First-principles data

amorphous In-Ga mixed oxide with a molar In-to-Ga ratio of 1:5, O atom (bonded to 2 In and 1 Ga; 2.78 Å from the defect) at an O vacancy holding one H (charge +1; as H on metal; the missing O was bonded to 1 In and 2 Ga; nearest metals Ga at 1.9 Å, Ga at 2.1 Å, In at 2.2 Å, Ga at 3.6 Å and Ga at 3.6 Å) by HSE06 on r²SCAN geometries (remark: such values missed their lab check; a learned potential made the glass) → ¹⁷O quadrupolar coupling constant C_Q -5.52 MHz
reaction Rh(CH2CHCHCH2)(Cp)* → Rh(Cp)* + CH2CHCHCH2* on Rh(111) precovered with 12.7 H per nm², A = 1.57 nm² by harmonic transition-state theory on rev-vdW-DF2 (remark: this method missed its lab check on clean surfaces' barriers; an adsorbate's ring lies on the surface, and has nearly left its metal; an adsorbed state may be short-lived; no saddle was found on the path; may be too fast, as any rise to the separated fragments isn't counted) → log₁₀ of the forward rate constant kf (s⁻¹) at 200 °C -0.9, log₁₀ of the forward rate constant kf (s⁻¹) at 300 °C 2.2, log₁₀ of the forward rate constant kf (s⁻¹) at 400 °C 4.4
the reaction Ni(CH2CHCH2)2* → Ni(CH2CHCH2)(CH2CCH2)* + H* on Si-terminated NiSi2(111) precovered with 5.2 CH3 per nm², 1.15 nm² cell by rev-vdW-DF2 (remark: this method missed its lab check on clean surfaces' barriers; the surface itself rearranges; it binds differently on the clean surface) → coverage-induced shift of the transition-state energy from its clean-surface value, both relative to the gas phase 1.47 eV
SiO2-on-silicon system with (001) substrate orientation, Si atom (bonded to 1 H at 1.45 Å and 3 O at 1.62 to 1.65 Å; bonded to the added H; 1.9 Å into the amorphous SiO2 from the interface) at a regular Si-Si bond with added 2 H (charge 0; 1.2 Å into the amorphous SiO2 from the interface) in a stack by r²SCAN ΔSCF on HSE06 geometries (remark: atoms' shifts narrowly missed their lab check; one small model of the interface; the frozen core made Si's shifts 12% too large in test molecules; includes this model's interface dipole) → Si 2p binding energy minus its mean over interior atoms of the silicon without the defect 3.30 eV
S vacancy near the interface of amorphous SiO2 on single-layer MoS2, in monolayer MoS2, 1.5 Å from interface 1, coordinated by 3 Mo by r²SCAN+rVV10 (remark: one site in one model; a nearby site is lower; a lower state of another sort isn't counted; includes a wider rearrangement of the stack; not converged with the cell's size; a broken-symmetry spin state; the same calculation in HSE06 missed its lab check) → U_eff (q = -1) 0.76 eV
Ni_i in amorphous Si2N2O, in the 0 charge state, mean over the most stable site of each cell by r²SCAN (remark: not checked against measurements; a learned potential made the glass) → solution energy with respect to elemental bulk Ni 1.37 eV, dissolution energy with respect to a free Ni atom -3.22 eV
Ru [P6_3/mmc, no. 194], C-F pair (interstitial C and F off-centre on a vacant Ru site), 96-site supercell, C–F distance 2.36 Å, no shared host neighbors, C coordinated by 5 Ru and F by 3 Ru by RPBE on rescaled r²SCAN geometries (remark: not checked against measurements; may include binding to the vacancy beside F; the interaction reaches far, so further shells and periodic images may matter) → binding energy (positive for attraction) 0.749 eV
Si–Ge bond oxidation by peracetic acid in water (Si(GeH3)(OH)F–GeH3 cluster model of SiGe), 3 additional explicit waters, etchant concentration 1 mol L⁻¹, via a stepwise oxidation mechanism, not the lowest route located by ωB97M-V/SMD//B3LYP-D4 (remark: this method missed its lab check; ωB97M-V's barriers for Ge and SiGe are far above those from measured etch rates) → effective activation Gibbs energy at 25 °C (maximum rise above the lowest preceding minimum, reactants included) 71.4 kJ mol⁻¹
reaction Al(C2H5)3F* → Al(C2H5)2F* + C2H5* on Al-terminated D0₂₃-ZrAl3(110) by RPBE//rev-vdW-DF2 (remark: this method puts whole depositions too far uphill) → reaction energy relative to isolated adsorbed species, without coadsorbate interactions -0.29 eV
Ru(CH3COCHCOCH3)3 on the Al/Ru-terminated (110) facet of RuAl, acac: acetylacetonate by RPBE//rev-vdW-DF2 (remark: the same calculation in rev-vdW-DF2 missed its lab check) → ΔE_ads (negative for stable adsorption) 0.01 eV, reaction energy to form it from solid ruthenium and gaseous CH4, H2O and H2 19.98 eV
o-HfO2 [Pca2_1, no. 29], magnesium substitutional on hafnium (MgHf), charge -1, spin 1/2, about C1 symmetry, nucleus: O with 3 Hf at 2.02 to 2.21 Å, 2.6 Å from the atom with the most spin by HSE06 (remark: this charge is never the stable one; the electron may be partly the host's own) → smallest-magnitude principal value of the ¹⁷O hyperfine tensor -0.95 MHz, ¹⁷O principal hyperfine coupling constant (middle by magnitude) -1.14 MHz, largest-magnitude principal value of the ¹⁷O hyperfine tensor -35.8 MHz, core-polarization contribution to the ¹⁷O isotropic hyperfine coupling constant 9.65 MHz
MoO2F2 adsorbed on Mo(110) already carrying 10.7 O adatoms per square nanometre, A = 1.12 nm² by r²SCAN+rVV10//rev-vdW-DF2 (remark: the same calculation in rev-vdW-DF2 missed its lab check on clean surfaces; the layer rearranges into a higher form than its reference, and a lower one may exist; it may split as it lands; the layer has a lower arrangement that the search missed) → ΔE_ads relative to the clean surface (positive = weaker adsorption) 1.59 eV
α-cristobalite SiO2(101) slab bearing 4.9 single silanols (≡Si-OH) per square nanometer of surface, band of the O-H stretch of weakly hydrogen-bonded OH bonded to Si (one mode per cell) at the reacting site after the step O-H* + Hf(OiPr)4 → O-Hf(OiPr)3* + iPrOH, simulation cell of 1.6 nm² by r²SCAN+rVV10 (remark: not checked against measurements; the product may have lower forms) → infrared band strength per cell for out-of-plane polarisation 10 km/mol
aqueous reaction CH3C(O)OOH + H16Ge10O2 (SMILES [OH][Ge]1([OH])[GeH]2[GeH2][GeH]3[GeH2][GeH]([GeH2]2)[GeH2][GeH]1[GeH2]3) → CH3COOH + H16Ge10O3 (SMILES [OH][Ge]1([OH])[O][GeH]2[GeH2][GeH]3[GeH2][GeH]([GeH2]2)[GeH2][GeH]1[GeH2]3), 1 mol dm⁻³ in pure water, undissociated forms, no explicit solvent by r²SCAN-D4/SMD//B3LYP-D4 (remark: checked against only a few measurements) → Gibbs free energy of reaction at 25 °C -352.4 kJ mol⁻¹
Si(100)-(2×1), with one H on each dimer atom, reaction Si-H* + TaF5 → Si-TaF4* + HF (ligand exchange on a hydrogen-ended surface), 1.18 nm² cell by transition-state theory on HSE06-D3(BJ)//r²SCAN+rVV10 (remark: not checked against measurements) → log10 of the first-order rate constant in s⁻¹ for barrier crossing from the adsorbed state at 300 °C -1.3, log10 of the first-order rate constant in s⁻¹ for barrier crossing from the adsorbed state at 400 °C 0.9
gaseous SnMe2(iPr), name: isopropyldimethyltin by CCSD(T)//ωB97X-D3(BJ) (remark: not checked against measurements) → vertical IP 7.05 eV, adiabatic IP 6.26 eV, electron affinity at the fixed neutral geometry 1.04 eV, EA (adiabatic) 1.71 eV, anion vertical detachment energy 2.09 eV
gas-phase dissociative ionization e⁻ + MnCp(CO)(SMe2) → Mn(CO)(SMe2) + Cp⁺ + 2 e⁻ by PBE0-D3(BJ)//ωB97X-D3(BJ) (remark: not checked against measurements) → thermodynamic threshold energy at 0 K 11.78 eV
4H-SiC [P6_3mc, no. 186], ruthenium substitutional on silicon (RuSi), at a hexagonal (h) Si lattice site, total spin moment 0 μB in the 0 charge state and 1 μB in the -1 charge state by HISS (remark: this method missed its lab check) → ε(0/-1) − Ev 2.99 eV, Ec − ε(0/-1) 0.69 eV
amorphous In-Ga-Zn oxide (In:Ga:Zn = 1:4:1), Zn atom (bonded to 4 O; to 5 O without the defect; 2.26 Å from the defect) at an O vacancy holding one H (charge +1; as H on metal; the missing O was bonded to 2 Ga and 1 Zn; nearest metals Ga at 1.9 Å, Ga at 1.9 Å, Zn at 2.3 Å, Zn at 3.6 Å and Zn at 3.7 Å) by HSE06 on r²SCAN geometries (remark: such values missed their lab check; a learned potential made the glass) → ⁶⁷Zn quadrupole coupling constant (C_Q) 23.7 MHz
Si-site Cl at the commensurate MoSi2(110)/TaN(0001) heterointerface, with tetragonal MoSi2 and N-terminated TaN of WC type, 0.71 nm² of interface per solute atom, surface cell ratio 4:9, relative rotation 0.1°, residual TaN strain 2.8% / 2.5% by r²SCAN (remark: not checked against measurements; an idealized interface, with no sites tried inside the TaN; the fracture surfaces are metastable; the host has moments that may be an artifact) → ΔEFS of a substitutional solute, bulk MoSi2 site to MoSi2 fracture surface (negative if bound) -7.36 eV
Al2O3 on cation-terminated In0.5Ga0.5As(001), Ga atom (bonded to 2 O at 1.84 to 1.85 Å and 2 As at 2.42 to 2.46 Å; 1.9 Å from the defect's centre; 0.9 Å into the In0.5Ga0.5As from the interface) at an O vacancy (charge +2; at the interface) in a stack by HSE06 (remark: one small model of the interface; the alloy is an ordered stand-in) → IAO-derived net atomic charge q(Ga) in the ground state 0.63 e
Hf(OH)2Cl2 + H2O → Hf(OH)3Cl + HCl protolysis transition state in the gas phase, singlet PES by ωB97X-D3(BJ) → length of the breaking Hf–Cl bond 2.87 Å, bond order (Mayer) of the Hf–Cl bond undergoing cleavage 0.31, length of the breaking H–O bond 1.46 Å, bond order (Mayer) of the H–O bond undergoing cleavage 0.18, r(Hf–O) for the bond being formed 2.04 Å, Mayer bond order (MBO) of the Hf–O bond being formed 0.78
Cu-Al compound CuAl2 [I4/mcm, no. 140], Cl at a vacancy of Al near Al on Cu's site by r²SCAN (remark: not checked against measurements) → formation energy relative to that of off-center Cl on Cu's site -0.92 eV
VSi2 [P6222], free-standing 1.9 nm thick (0001) film, 9 atomic layers by PBEsol on rescaled r²SCAN geometries (remark: this method missed its lab check on elements' work functions) → electron work function 4.16 eV
gaseous AlH(iBu), name: hydrido(isobutyl)aluminium by binary-encounter-Bethe (BEB) theory on G0W0 levels//ωB97X-D3(BJ) (remark: this method missed its lab check) → maximum total electron ionization cross section σ_max 16.1 Å²
Sn_5 cluster on 1L-WS2, lowest-energy 3D or upright configuration by r²SCAN+rVV10 → shortest Sn-Sn bond length in the cluster 2.81 Å, distance to the nearest surface S atom 3.08 Å, total Bader charge of the cluster 0.19 e, net Hirshfeld spin moment of the cluster 0.0 μ_B, cluster adhesion energy referenced to the unrelaxed gas-phase cluster in its supported shape (positive means bound) 0.78 eV
tetragonal perovskite PbTiO3, interstitial hydrogen atom (H_i) by DD-RSH-CAM (remark: a lower state may be missing; this method missed its lab check) → Ec − ε(0/-1) 0.21 eV
gas-phase silylation Ir(acac)(cod) + SiHCl3 → Ir(SiCl3)(cod) + Hacac, Hacac: acetylacetone (enol), acac: acetylacetonate, cod: 1,5-cyclooctadiene by ωB97X-D3(BJ) (remark: an atom bridges the metal and another atom in the product) → r(Ir–Si) for the bond formed in the first product 2.28 Å, Mayer bond order between the newly bonded Ir and Si atoms in the first product 0.94, Hirshfeld stockholder charge on the first product's iridium atom 0.01 e
AlF2* → AlF* + F* on the Al-terminated Ni2Al3(10-11) surface by rev-vdW-DF2 (remark: this method puts whole depositions too far uphill) → reaction energy relative to isolated adsorbed species, without coadsorbate interactions -0.25 eV
AbC BaC-stacked antiparallel heterobilayer of CdCl2 on ZrSe2, site order bottom to top, uppercase = anion, coherently strained layers by optB86b-vdW (remark: not checked against measurements) → electrostatic potential jump from the vacuum below to the vacuum above 32.5 mV, rigid-layer shear mode frequency 13.2 cm^-1, rigid-layer breathing mode frequency 31.0 cm^-1
tungsten carbide W2C [P-31m, no. 162], chlorine interstitial migration by PBEsol on rescaled r²SCAN geometries (remark: not checked against measurements; reaching this path from the most stable site may cost more; by separate channels that join only at a higher energy) → diffusion barrier in the (001) plane without zero-point correction 0.89 eV, migration energy Em within the (001) plane including r2SCAN ZPE 0.88 eV
Ti3AlC(001)/m-HfO2(001)/Ti3AlC(001) MIM structure, O atom (bonded to 2 Hf at 2.01 to 2.02 Å and 1 Ti at 2.11 Å; 2.9 Å from the defect's centre; 2.1 Å into the monoclinic HfO2(001) from the electrode's outer plane) at interstitial B (0.6 Å outside the electrode's outer plane) in a stack by r²SCAN (remark: one small model of the interface; the stack's own moments are left out) → ground-state Bader charge of O -1.34 e, number of electrons gained by the core-ionized atom in bands within ~1 eV of EF -0.01